With BLYP, we obtain for BrCsF2 [P63/mmc] a θD^el of 91.94 K.
Calculations on CsNbN2 [Fd-3m] with hybrid DFT (HSE06) yield a mean atomic volume of 21.7 Å³/atom.